First-principles data

At the r2SCAN level, TaWCrMn (space group F-43m) shows a permittivity at 633 nm (ε1) of 4.0 and a permittivity at 633 nm (ε2) of 45.
According to r2SCAN, the Ta-Ir compound Ta7Ir (space group Pm-3) has a permittivity at 633 nm (ε1) of 1.5 and a permittivity at 633 nm (ε2) of 30.
According to r2SCAN, the Zn-Al compound ZnAl (space group P4/nmm) has a permittivity at 633 nm (ε1) of -21 and a permittivity at 633 nm (ε2) of 34.
According to r2SCAN, gadolinium dihydride (space group Fm-3m) has a permittivity at 633 nm (ε1) of 1.9 and a permittivity at 633 nm (ε2) of 3.2.
According to r2SCAN, RhPd3Si4 (space group Pm) has a permittivity at 633 nm (ε1) of 7.3 and a permittivity at 633 nm (ε2) of 17.
At the r2SCAN level, the La-Y-Cu-Ga compound LaY2Cu2Ga2 (space group R-3m) shows a permittivity at 633 nm (ε1) of 1.1 and a permittivity at 633 nm (ε2) of 21.
According to r2SCAN, the Ti-Ir-Zn compound Ti6Ir5Zn (space group C2/m) has a permittivity at 633 nm (ε1) of 5.4 and a permittivity at 633 nm (ε2) of 28.
At the r2SCAN level, barium bismuth oxide (space group C2/m) shows a permittivity at 633 nm (ε1) of 1.6 and a permittivity at 633 nm (ε2) of 5.3.
According to r2SCAN, MgScNb2N4 (space group P2/m) has a permittivity at 633 nm (ε1) of 0.93 and a permittivity at 633 nm (ε2) of 2.1.
At the r2SCAN level, the Sr-Zn-Ga compound SrZnGa (space group Imm2) shows a permittivity at 633 nm (ε1) of 0.79 and a permittivity at 633 nm (ε2) of 27.
According to r2SCAN, CrMnFe (space group P3m1) has a permittivity at 633 nm (ε1) of 5.5 and a permittivity at 633 nm (ε2) of 28.
At the r2SCAN level, strontium gold antimonide (Sr2Au7Sb) (space group P-4m2) shows a permittivity at 633 nm (ε1) of -7.6 and a permittivity at 633 nm (ε2) of 15.
At the r²SCAN+rVV10 level, niobium(IV) selenide (space group R-3m) shows a permittivity at 633 nm (ε1) of 0.92 and a permittivity at 633 nm (ε2) of 4.0.
According to r2SCAN, the Ba-Mg-Rh compound Ba2MgRh2 (space group Immm) has a permittivity at 633 nm (ε1) of 0.18 and a permittivity at 633 nm (ε2) of 17.
At the r2SCAN level, the Mg-Zr compound MgZr8 (space group I4/mmm) shows a permittivity at 633 nm (ε1) of -4.8 and a permittivity at 633 nm (ε2) of 20.
According to r2SCAN, ordered Sr0.5Ca0.5Si (space group Pmc21) has a permittivity at 633 nm (ε1) of 16 and a permittivity at 633 nm (ε2) of 12.
At the r2SCAN level, BaCuIn2Ge (space group I4mm) shows a permittivity at 633 nm (ε1) of 4.2 and a permittivity at 633 nm (ε2) of 26.
At the r2SCAN level, YNi2Sn2 (space group P4/nmm) shows a permittivity at 633 nm (ε1) of -1.1 and a permittivity at 633 nm (ε2) of 11.
According to r2SCAN, AcPd4Cd (space group F-43m) has a permittivity at 633 nm (ε1) of 3.4 and a permittivity at 633 nm (ε2) of 28.
According to r2SCAN, lithium palladium platinum hydride (Li2PdPtH6) (space group R-3) has a permittivity at 633 nm (ε1) of 0.18 and a permittivity at 633 nm (ε2) of 10.
According to r2SCAN, molybdenum nickel silicide (MoNi2Si2) (space group P4/mbm) has a permittivity at 633 nm (ε1) of 15 and a permittivity at 633 nm (ε2) of 13.
According to r2SCAN, the Mg-Rh-Ga compound MgRh4Ga3 (space group Pmmm) has a permittivity at 633 nm (ε1) of 2.9 and a permittivity at 633 nm (ε2) of 18.
At the r2SCAN level, the Pt-Cu-Ag compound Pt3CuAg2 (space group P-3m1) shows a permittivity at 633 nm (ε1) of -9.9 and a permittivity at 633 nm (ε2) of 16.
According to r2SCAN, the Co-Ir-Zn-Al compound CoIrZnAl (space group F-43m) has a permittivity at 633 nm (ε1) of -7.9 and a permittivity at 633 nm (ε2) of 24.